Computed values

Calculations on an ordered monolayer of the thiol C10H5F17S (R-SH → RS* + ½ H2, R = 1H,1H,2H,2H-perfluorodecyl) on (111) face of bare iridium (coverage 2.62 molecules nm⁻², 1 per surface cell) with BEEF-vdW on rev-vdW-DF2 geometries (remark: not checked against measurements; a thicker slab probably binds a little more strongly) yield a SAM formation energy per molecule vs the unfunctionalized surface and gas-phase precursor (negative if exothermic) of -2.25 eV. With optB88-vdW//rev-vdW-DF2, we obtain for bond cleavage in (CH3)3CNH2* yielding CH3C(CH2)(CH3)NH2* and H* on the (111) facet of Rh after preadsorption of 1.9 C5H4Et per nm² (simulation cell of 1.57 nm² in the surface plane) (remark: the same calculation in rev-vdW-DF2 missed its lab check on clean surfaces' barriers) a reaction barrier measured from the adsorbed reactant of 0.96 eV. With RPBE//rev-vdW-DF2, we obtain for the reaction Al(CH3CH(CH2)CH3)* + H* → Al* + CH3CH(CH3)CH3* on Al/Ru-terminated RuAl(110) (remark: this method puts whole depositions too far uphill) a ΔE_rxn (species adsorbed separately) of 0.45 eV. With ωB97M-V//r2SCAN+rVV10, we obtain for the reaction Mn(NH2)* + Cl* → Mn vacancy + MnCl(NH2)(g) at a top Mn atom (originally bonded to 5 Cl) on MnCl2(10-14) (lateral cell area of 1.58 nm²) (remark: not checked against measurements) a desorption energy of the volatile etch product of 3.46 eV. Calculations on Cr randomly substituted for Mo in Mo [Im-3m] (defect-to-lattice-site ratio 25.0:100, initial spin moments aligned parallel) with r2SCAN on PBEsol geometries (remark: from only two cells; some moments ended antiparallel, which may not be the lowest order; this functional tends to overestimate metals' moments) yield a site-averaged absolute magnetic moment of 0.15 μB and a largest absolute magnetic moment on any atom of 1.65 μB. With r2SCAN+rVV10 on rev-vdW-DF2 geometries, we obtain for an ordered monolayer of the phosphonic acid C6H7O3P (R-PO(OH)2 → RPO3H* + H*, R = phenyl, H* on a surface anion) on bare (110) surface of RuO2 (coverage 3.4 molecules nm⁻², 2 per surface cell) (remark: this kind of calculation missed its lab check; r2SCAN+rVV10's magnetism here may be an artefact; such changes were mostly too negative; without spin, though the layer may be magnetic) a WF shift vs. uncoated substrate of -0.61 eV. Calculations on adsorbed F2 on a bare monoclinic HfO2 (001) surface (coverage 0.95 per nm², reacted: split into 2 × F (on Hf), 1 F-F bond opened) with r2SCAN+rVV10 (remark: the surface is metastable, as it has a lower form) yield a shortest adsorbate–surface F–Hf distance of 1.94 Å. With binary-encounter-Bethe (BEB) theory on G0W0 levels//ωB97X-D3(BJ), we obtain for gaseous Zn(EtCp)2 (name: bis(ethylcyclopentadienyl)zinc) (remark: not checked against measurements) a total cross section for ionization by electron impact at 50 eV of 36.4 Å², a total cross section for ionization by electron impact at 70 eV of 38.4 Å², a total cross section for ionization by electron impact at 100 eV of 37.5 Å², a total cross section for ionization by electron impact at 200 eV of 30.1 Å², a total cross section for ionization by electron impact at 500 eV of 18.1 Å² and a total cross section for ionization by electron impact at 1000 eV of 11.1 Å².